Compound, Space group, System, Method, Remark, Result
otherwise H-terminated Ge(001)-(2×1), -, "reaction BH3(g) → BH2* + H* (dissociative adsorption) at the two atoms of one dimer (bare Ge and bare Ge), periodic surface cell, 2.56 nm²", rev-vdW-DF2//r2SCAN+rVV10, r2SCAN+rVV10 missed its lab check on barriers; other bonds change too, reverse barrier 0.32 eV
free pair of neutral scandium and gallium atoms, -, "lowest state found, E_int/V_nn, with V_nn the nuclear repulsion energy", scalar-relativistic r2SCAN, not checked against measurements, screening function at an interatomic distance of 1.1 Å 0.00736; screening function at an interatomic distance of 1.2 Å 0.00520; screening function at an interatomic distance of 1.3 Å 0.00367; screening function at an interatomic distance of 1.4 Å 0.00259; screening function at an interatomic distance of 1.5 Å 0.00183; screening function at an interatomic distance of 1.6 Å 0.00128
free pair of neutral carbon and lead atoms, -, "lowest electronic state found, head-on collision, vs. center-of-mass energy", scalar-relativistic r2SCAN, not checked against measurements, classical turning point at 300 eV 0.676 angstrom; classical turning point at 1000 eV 0.4647 angstrom; classical turning point at 3000 eV 0.3073 angstrom
"Mo(110), with half a layer of O in threefold hollows (2×1)", -, "surface Mo atom (bonded to H, O and 10 Mo; 1.1 Å below the adsorbate-free surface's top heavy atom) beside the adsorbed product of the step NH3 → NH2* + H* (NH3 dissociates at a bond to H), coverage 0.89 per nm²", r2SCAN ΔSCF on r2SCAN+rVV10 geometries, the product may have lower forms, "Mo 3d5/2 binding energy (referenced to the Fermi level, calibrated to one measured line) 228.11 eV; Mo 3d5/2 CLS relative to the substrate component 0.21 eV; Mo 3d5/2 initial-state shift vs. the substrate line 0.28 eV; Mo 3d5/2 final-state shift vs. the substrate line -0.07 eV"
intermediate in the aqueous cleavage of the Si-O bond of Si(NH2)(OH)2-OSiH3 (a cluster model of silicon oxynitride) by OH⁻, -, "3 further explicit waters, etchant at 1 mol/L, associative path; at this point: adduct", ωB97M-V/SMD//B3LYP-D4, -, Wiberg bond order between the central Si and the leaving O 0.50; IAO partial charge of the central Si 1.81 e; IAO charge q(O) of the leaving atom -1.02 e
the reaction AlClF* → AlF* + Cl* on Al-terminated Al3Ti(110), -, -, harmonic transition-state theory on RPBE//rev-vdW-DF2, -, log10 k_f(200 °C) in s⁻¹ 8.3; log10 k_f(300 °C) in s⁻¹ 9.2; log10 k_f(400 °C) in s⁻¹ 9.7; log10 of the backward rate constant in site⁻¹ s⁻¹ at 300 °C and unit coverages 12.0
clean Pt(111) surface, -, "C atom (in C2H6N; bonded to 3 H and N; one of 2 alike) of the adsorbed product of the step SiMe3(NMe2) → SiMe3* + NMe2*, θ = 0.94 nm⁻²", PBEsol ΔSCF on r2SCAN+rVV10 geometries, "its lab check passed, but had no case like this; the program warned about the relaxation's electronic state; the product may have lower forms", "C 1s binding energy (referenced to the Fermi level, calibrated to one measured line) 284.75 eV"
Ti3AlC(001)/m-HfO2(001)/Ti3AlC(001) stack, -, "Al atom (bonded to 1 O at 1.88 Å, 1 N at 2.00 Å and 3 Ti at 2.81 to 2.98 Å; bonded to the added N; in the electrode's outer plane) at interstitial N (0.4 Å outside the electrode's outer plane) in a stack", LAK ΔSCF on r2SCAN geometries, atoms' shifts narrowly missed their lab check; one small model of the interface; the stack's own moments are left out; the frozen core made Al's shifts 12% off in test molecules, Al 2p core-electron binding energy (CEBE) minus its mean inside the electrode without the defect 1.23 eV
SiO2 with an underlying Si3N4 layer, -, N atom (bonded to 3 Si at 1.70 to 1.79 Å; 3.4 Å from the defect's centre; 3.7 Å into the amorphous Si3N4 from the interface) at a Si dangling bond (backed by two N and one O) (charge 0; spin moment 1 μB; 0.7 Å into the amorphous Si3N4 from the interface) in a stack, HSE06, one small model of the interface, N IAO charge (ground state) -1.09 e
clean TiN(100), -, "reaction MeSO3H → O3SMe* + H* (by O-H scission, with the H going to the surface's N; MeSO3H = methanesulfonic acid), simulation cell cross-section 1.16 nm²", rev-vdW-DF2//r2SCAN+rVV10, not checked against measurements; its electronic state is in doubt, energy of the adsorbed products relative to the separated reactants -2.11 eV
"(Sc, P) co-doped monoclinic HfO2 (P21/c) with 9.38% Sc and 9.38% P on the cation sites", -, "stress-free, Hf26Sc3P3O64 SQS supercell, one configuration", PBEsol, not checked against measurements, shortest axis of the pseudocubic unit cell 5.086 angstrom; middle pseudocubic lattice parameter 5.129 angstrom; longest cell edge in the pseudocubic setting 5.309 angstrom
solid In3(C2H6Sb)3(Me)6 (C2H6Sb has SMILES [CH3][Sb-][CH3]), -, 4 formula units per primitive cell of the P21/c molecular crystal, rev-vdW-DF2, -, In-C bond length (avg.) 2.202 angstrom; In-Sb bond length (avg.) 2.898 angstrom; closest approach of antimony and carbon atoms in different molecules 3.73 angstrom; closest approach of antimony and hydrogen atoms in different molecules 3.23 angstrom; closest approach of carbon and hydrogen atoms in different molecules 2.72 angstrom; closest approach of indium and carbon atoms in different molecules 3.92 angstrom
HgIn, R-3m, r2SCAN structure, r2SCAN + Boltzmann transport with a constant relaxation time, this method missed its lab check on Hall coefficients for a constant mean free path, "ordinary low-field Hall coefficient R_H for B ∥ a at 295 K (negative for electrons) -0.447 ×10⁻¹⁰ m³/C; R_H (ordinary, B → 0, B ∥ c, T = 295 K, negative if electron-like) -0.331 ×10⁻¹⁰ m³/C; directional mean of the ordinary Hall coefficient for ω_cτ ≪ 1 at 295 K (R_H < 0 for electrons) -0.409 ×10⁻¹⁰ m³/C"
gas-phase ion-pair formation e⁻ + BEt → B⁻ + C2H5⁺ + e⁻, -, -, ωB97M-V//ωB97X-D3(BJ), not checked against measurements, thermochemical threshold at 0 K 11.50 eV
electron-impact ion-pair formation from gas-phase CH2I giving CHI⁺ and H⁻, -, -, PBE0-D3(BJ)//ωB97X-D3(BJ), not checked against measurements, thermochemical threshold at 0 K 12.44 eV
splitting of chemisorbed CHNH2 into adsorbed CHNH and a hydrogen adatom on Al-terminated RuAl(100), -, -, rev-vdW-DF2, not checked against measurements, ΔE_rxn (species adsorbed separately) -0.53 eV
gaseous Ni(CO)2(PF3), -, name: dicarbonyl(trifluorophosphine)nickel, r2SCAN-D4//ωB97X-D3(BJ), not checked against measurements, vertical electron affinity 1.30 eV; EA (adiabatic) 1.65 eV; anion vertical electron detachment energy (VEDE) 1.79 eV
ruthenium monosilicide (RuSi), "Pm-3m, no. 221", "one B atom captured by the Si monovacancy, B with 4 Ru and 1 Si neighbors", r²SCAN, -, shortest B-Ru interatomic distance 2.13 angstrom; shortest B-Si interatomic distance 2.16 angstrom; d(B–V_Si) with the vacancy at the nearest ideal Si site 0.87 angstrom
free pair of neutral scandium and nickel atoms, -, "classical trajectories on the repulsive branch of the lowest potential curve found, at the stated c.m. energy", scalar-relativistic MP2, "not checked against measurements; far from CCSD(T), as second order isn't enough", diffusion cross section at 100 eV 2.96 Å²; diffusion cross section at 300 eV 1.84 Å²; diffusion cross section at 1000 eV 1.00 Å²; diffusion cross section at 3000 eV 0.508 Å²
HCOO/Rh(211), -, -, rev-vdW-DF2, -, closest O(ads)–Rh(surf) contact 2.07 angstrom; r(O–C) within the adsorbate 1.27 angstrom; r(C–H) within the adsorbate 1.11 angstrom
HNMe2 adsorbed on bare anatase TiO2(101), -, associative (non-dissociative) adsorption at 0.86 nm⁻², ωB97M-V//r2SCAN+rVV10, -, "E_slab+ads − E_slab − E_ads,free -1.54 eV"
gas-phase reaction Al(N(CH3)2)2(CH3) → AlH(N(CH3)2)(CH3) + CH3NCH2, -, -, CCSD(T)//PBE0-D3(BJ), the same calculation in ωB97M-V missed its lab check on main-group barriers, activation enthalpy at 298 K (one step) 179.1 kJ/mol
gaseous InCl(OtBu)⁻, -, "singlet, anion of: (tert-butoxo)chloroindium", ωB97X-D3(BJ), -, zero-point energy E_ZP 3.416 eV
otherwise H-terminated Si(001)-(2×1), -, "reaction AsH3(g) → AsH2* + H* (dissociative adsorption) at the two atoms of one dimer (bare Si and bare Si), periodic surface cell, 2.36 nm²", RPBE//r2SCAN+rVV10, r2SCAN+rVV10 missed its lab check on barriers, forward reaction barrier from the adsorbed state 0.45 eV; TS energy vs. separated reactants 0.14 eV; reverse barrier 2.16 eV
amorphous Si3N4 with 4.3 NH2 and 4.3 NH per nm², -, "MoO2Cl2 adsorbed on a full inhibitor layer of dichlorodimethylsilane (bound by SiMe2Cl2 + H* → SiC2H6Cl* + HCl; 2.6 per nm²), 1.16 nm² cell, gas at 10 Pa", transition-state theory on r2SCAN+rVV10, not checked against measurements; one patch of a glass that a learned potential made; the slab has a lower form; with estimated vibrations, "log10 of the equilibrium fractional coverage by the intact molecule at 400 °C, ignoring reactions -8.6"
iron grain-boundary diffusion along the CSL Σ5 (210)[001] symmetric tilt boundary in face-centred cubic copper, -, -, RPBE, the same calculation in r2SCAN missed its lab check; may depend on the cell's width, migration barrier of the Fe_Cu–V_Cu complex in the [001] direction 0.36 eV; migration barrier of the Fe_Cu–V_Cu complex in the [1-20] direction 0.37 eV; migration activation energy E_m of interstitial(cy) Fe parallel to [1-20] 0.86 eV
4H-silicon carbide, -, "B–O complex (B_C–O_C), 4H polytype, charge +1, Cs symmetry, atom: the defect's O, with 4 Si as neighbours", r²SCAN, -, "Einstein frequency along the stiffest axis (all other atoms fixed) 442 cm-1; ν̃_E (intermediate-stiffness axis, all other atoms fixed) 415 cm-1; lowest vibrational wavenumber from the single-atom partial Hessian (all other atoms frozen) 363 cm-1"
AlN(0001) with 0.75 ML NH2 + 0.25 ML NH3 on the surface Al atoms, -, "(ethylcyclopentadienyl)(pyrrolyl)ruthenium adsorbed, supercell area 1.00 nm², p_gas = 10 Pa", transition-state theory on ωB97M-V//r2SCAN+rVV10, not checked against measurements; the polar slab has an unscreened field, "log10 of the equilibrium fractional coverage by the intact molecule at 250 °C, ignoring reactions -6.0"
tetragonal P42/nmc phase of HfO2 with 1.56% of the O sublattice left vacant without charge compensation, -, "pseudomorphic to the polar phase's (111) plane biaxially strained by +2%, adopting its own minimum-energy orientation, Hf32O63 cell", r²SCAN, "not checked against measurements; the tetragonal cell is distorted, and is tetragonal only on average", average high-frequency dielectric constant ε_∞ 4.81
tantalum (Ta), "Im-3m, no. 229", "unsupported 1.17-nm-thick nanosheet with (110) faces, made, 5 layers of atoms, upper face decorated with ordered oxygen adatoms (6.5 nm⁻²), J ∥ [001], T = 300 K", PBEsol + non-self-consistent spin-orbit coupling on rescaled r2SCAN geometries, not checked against measurements, conductance per unit width in the ballistic limit 20.8 G₀/nm; specific ballistic conductance G_b/A 1.39 ×10¹⁵ S/m²; (G_bal/A)/(G_bal/A)_bulk 0.744; fraction of bulk conductivity at the same constant scattering time 0.550; ballistic conductance relative to the clean film along the same crystal direction 0.823
"HfO2 in the tetragonal P42/nmc structure with Tb replacing 12.5% of the cations, charge-balanced by vacancies on 3.12% of the O sites", -, "stress-free, Hf28Tb4O62 SQS supercell, one configuration", r2SCAN+rVV10, "not checked against measurements; the tetragonal cell is distorted, and is tetragonal only on average", shortest axis of the pseudocubic unit cell 5.110 angstrom; middle pseudocubic lattice parameter 5.113 angstrom; longest cell edge in the pseudocubic setting 5.133 angstrom
amorphous In-Ga-Zn oxide (In:Ga:Zn = 3:1:2), -, "Ga atom (bonded to 4 O at 1.81 to 1.88 Å) (the higher in coupling of 2 such), defect-free, quenched sample 7", r²SCAN, such values missed their lab check; a learned potential made the glass, ⁷¹Ga QCC (C_Q) 13.3 MHz; EFG asymmetry parameter η 0.82